Si vacancy near the interface of nitrided SiO2 on the polar faces of 4H-SiC, 3.2 Å into the 4H-SiC from interface 1, the Si face, (0001), of 4H-SiC against nitrided SiO2, at a site bonded to 4 C
functional: HSE06 hybrid DFT
remark: one site in one model; this method missed its lab check
effective correlation energy U (charge -2): 0.66 eV
effective correlation energy U (charge -3): 0.47 eV

LaF3(0001) facet, ligand transfer F* + AlCl(CH3)2 → CH3* + AlFCl(CH3), which hands CH3 to a top La atom (originally bonded to 9 F; already with 1 CH3 in place of as many F), 1.33 nm² cell
functional: rev-vdW-DF2//r2SCAN+rVV10
remark: not checked against measurements
adsorption energy before reaction (negative if bound): -1.57 eV
reaction energy (from the separated reactants to the adsorbed products, before desorption): -0.03 eV

amorphous In-Zn oxide (In:Zn = 1:3), Zn atom (bonded to 4 O; 3.07 Å from the defect) at an O vacancy (charge 0; the missing O was bonded to 1 In and 3 Zn; nearest metals Zn at 1.6 Å, Zn at 1.8 Å, Zn at 1.8 Å, In at 2.6 Å and Zn at 3.1 Å)
functional: HSE06 on r2SCAN geometries
remark: such values missed their lab check; a learned potential made the glass; the sign means little, as η is near 1
quadrupole coupling C_Q of ⁶⁷Zn: 24.7 MHz

AlN(0001) with 0.75 F per top-layer Al atom, Hf atom (bonded to 4 N, and to 2 F of the surface) of intact adsorbed Hf(NMe2)4, coverage 1.00 per nm²
functional: r2SCAN+rVV10
remark: the slab has an unscreened polarization field; partly dissociated, with a bond stretched by over 18%; a bond of the surface opens
shortest bond length Hf-N: 2.03 Å
longest bond length Hf-N: 2.41 Å
shortest bond length Hf-F (to the surface): 2.15 Å
longest bond length Hf-F (to the surface): 2.16 Å
height above the adsorbate-free surface's top heavy atom: 1.2 Å

α-quartz SiO2(0001) with 9.7 geminal silanols per nm², after adding 5.6 HF per nm², one impact of a neutral 50 eV Ar atom, incident along the normal, aimed at a point 0.1 Å from the highest Si atom, on a line that passes 0.63 Å from O 3.1 Å above the top and 0.63 Å from H 2.6 Å above the top, slab at 0 K, at the moment of the greatest force on the projectile
functional: r2SCAN molecular dynamics
remark: the total energy wasn't well conserved; one trajectory, not a mean
kinetic energy of the projectile: 29.45 eV

a free-standing (110) film of 6 cation layers cut from rutile (P42/mnm) TiO2, 2×1 cell, bare, doped with 1 Ba for Ti and 1 O vacancy per 38 Å² cell, dopants in the second cation layer
functional: LDA on r2SCAN+rVV10 geometries
remark: the same calculation in r2SCAN+rVV10 missed its lab check
segregation energy from the film's middle (negative if favorable): -0.755 eV per Ba

perovskite CaTiO3 with 2 Nd for Ca and 2 Al for Ti in 8 formula units, one quasi-random cell, stress-free, space group Pm, pseudocubic axes a ≤ b ≤ c, single domain at 0 K and fixed strain
functional: DFT-LDA
remark: the same calculation in r2SCAN+rVV10 missed its lab check; the perovskite cell's tilts and polarity may come from its cation order; functionals disagree over twofold along one direction; the cell is polar, so this may be a frozen ferroelectric's response; r2SCAN+rVV10 overestimates undoped CaTiO3's permittivity
mean static permittivity: 77.6
static permittivity along a: 101
static permittivity along b: 52.4
static permittivity along c: 79.2

S at the (10-13)[1-210] symmetric tilt grain boundary of hcp Ru, one solute atom per 0.67 nm²
functional: RPBE
remark: only its sign in r2SCAN was checked against measurements
Rice-Wang change in the work of separation per solute atom (negative if embrittling) (solute left where the cleavage finds it): -2.49 eV

gas-phase dissociative electron attachment e⁻ + YCl2(NEt2) → YCl2⁻ + NEt2
functional: ωB97M-V//ωB97X-D3(BJ)
remark: not checked against measurements
thermochemical threshold energy at 0 K: 2.25 eV

gaseous CH2NHMe, name: methylaminomethyl radical
functional: G0W0@ωB97X-D3(BJ)//ωB97X-D3(BJ)
remark: not checked against measurements
binding energy of occupied level 1 (counted from the highest, with levels of like energy grouped): 6.7 eV
binding energy of occupied level 2 (counted from the highest, with levels of like energy grouped): 10.3 eV
binding energy of occupied level 3 (counted from the highest, with levels of like energy grouped): 11.7 eV
binding energy of occupied level 4 (counted from the highest, with levels of like energy grouped): 13.6 eV
binding energy of occupied level 5 (counted from the highest, with levels of like energy grouped): 13.9 eV
binding energy of occupied level 6 (counted from the highest, with levels of like energy grouped): 15.2 eV

amorphous Si2N2O with 1.7 NH2, 3.4 OH and 3.4 NH per nm², reaction NH2* + MeOH → OMe* + NH3 (surface group's replacement), 1.18 nm² cell
functional: r2SCAN+rVV10
remark: not checked against measurements; a more strongly bound state lies off this path; its edge-sharing tetrahedra may be unusually reactive; one patch of a glass that a learned potential made; the gas binds more strongly elsewhere, from where a barrier would be higher
activation barrier (from the adsorbed state): 1.13 eV

WC [P-6m2], Os on C's site, rich limits set by the pure elements or spontaneous vacancies, ignoring other compounds
functional: r2SCAN meta-GGA
remark: not checked against measurements
solution energy (W-rich, Os from bulk Os): 8.16 eV
solution energy (C-rich, Os from bulk Os): 8.62 eV

rutile tin(IV) oxide [P4_2/mnm, #136], Ti_Sn, net spin 1 μB at charge +1 and 0 μB at charge 0
functional: HISS + one-dimensional multiphonon theory with HSE06 coupling
remark: from an extrapolated curve; near or past the s-wave limit, so it only shows fast capture; such values missed their lab check badly, and real capture can be far faster
direct multiphonon capture cross-section at 300 K (hole capture at charge 0): 1.6e-14 cm²

the gas-phase dissociation NbCl4(OtBu)⁺ → NbCl3(OtBu) + Cl⁺
functional: ωB97M-V//ωB97X-D3(BJ)
remark: not checked against measurements; the ion is at best metastable
dissociation energy at 0 K: 6.61 eV

hydroxylated m-HfO2(-111) with terminal and bridging OH coverages of 2.3 and 2.3 nm⁻², surface O atom (bonded to 3 Hf, and to W of the adsorbate; 1.0 Å below the adsorbate-free surface's top heavy atom) beside the adsorbed product of the step O-H* + WCl5 → O-WCl4* + HCl, coverage 0.76 per nm²
functional: PBEsol ΔSCF on r2SCAN+rVV10 geometries
remark: its lab check passed, but had no case like this; the product may have lower forms
core-level O 1s binding energy (from the vacuum level of the adsorbate-free surface, calibrated to one measured line): 535.86 eV
core-level O 1s binding-energy shift (relative to the substrate's own line): 0.51 eV

CdSe:In (wurtzite, P63mc) with In_Cd on 6.25% of the Cd sublattice, 1.1×10²¹ cm⁻³, periodic array of neutral dopants, at the undoped r2SCAN+rVV10 lattice, no spin-orbit coupling
functional: r2SCAN meta-GGA
remark: not checked against measurements; the Fermi level is uncertain
Fermi level above the conduction band edge: 1.380 eV

N_O near the a-HfO2/a-In3GaZn2O8 interface, 2.6 Å into the amorphous In3GaZn2O8 from interface 1
functional: r2SCAN meta-GGA
remark: one site in one model; the glass itself may hold the carrier; includes a wider rearrangement of the stack; its depth differs with its charge; the same calculation in HSE06 missed its lab check
transition level above valence band of amorphous In3GaZn2O8 (+5/+4): 0.60 eV
transition level above valence band of amorphous In3GaZn2O8 (+4/-1): 0.84 eV

first intermediate in the aqueous cleavage of the Ga-O bond of Ga(OH)2(H2O)-OGa(OH)2(H2O) (a cluster model of Ga2O3) by two HF, 3 further explicit waters, etchant at 1 mol/L, its parts already together, a path on which the metal first binds the new group; at this point: with the bond whole and a new group other than water on the metal
functional: ωB97M-V/SMD//B3LYP-D4
Ga-O Wiberg bond order (bond to the leaving group): 0.45

amorphous oxide of Ga and Zn in the atomic ratio 1:2, O atom (bonded to 2 Ga and 1 Zn; 3.28 Å from the defect) at interstitial H (charge -1; as H on metal; nearest metals Zn at 1.6 Å, Zn at 2.0 Å, Zn at 2.7 Å, Zn at 2.9 Å and Zn at 3.0 Å)
functional: LAK on r2SCAN geometries
remark: such values missed their lab check; a learned potential made the glass; usually not the lowest form at this charge; includes a lasting rearrangement of the glass
quadrupole coupling C_Q of ¹⁷O: 5.17 MHz

an extra Bi atom in porous organosilicate glass (SiCOH) with two methyl groups to three Si, charge 0, mean over cells
functional: r2SCAN meta-GGA
remark: the glass is a bond-switching model
Bader charge of Bi (at the transition state of migration): 0.07 e
net spin moment (at the transition state of migration): 3 μB
distance from Bi to its nearest atom (at the transition state of migration): 3.10 Å
strain energy of the glass (at the transition state of migration): 0.08 eV

InAlP2 [P-4m2], Br on P's site
functional: DD-RSH-CAM
transition level above valence band (+2/0): 1.60 eV
transition level below conduction band (+2/0): 0.78 eV

the gas-phase protolysis SiCl(CH3)2(N(CH3)2) + HCl → SiCl2(CH3)(N(CH3)2) + CH4
functional: ωB97M-V//ωB97X-D3(BJ)
Eckart tunneling factor at the highest transition state (100 °C): 1.1
Eckart tunneling factor at the highest transition state (200 °C): 1
Eckart tunneling factor at the highest transition state (300 °C): 1
Eckart tunneling factor at the highest transition state (400 °C): 1

monoclinic ZrO2 [P21/c], Cl on O's site, on the O site with 3 Zr neighbours at a mean 2.09 Å, net spin 1 μB at charge +2 and 0 μB at charge +1
functional: r2SCAN meta-GGA
remark: one charge is never the lowest (negative U); one charge would lose its carrier to a band; the host itself traps this carrier about as well; this method missed its lab check
transition level above valence band (+2/+1): -0.21 eV
transition level below conduction band (+2/+1): 4.36 eV

Hf0.5Zr0.5O2 in the polar orthorhombic Pca2_1 structure with Al replacing 6.25% and Ti replacing 3.12% of the cations, charge-balanced by vacancies on 1.56% of the O sites, stress-free, one quasi-random Zr15Hf14Al2TiO63 cell
functional: r2SCAN+rVV10
effective coordination number of Ti: 5.5
mean bond length of Ti: 1.949 Å
effective coordination number of O: 3.2
mean bond length of O: 2.106 Å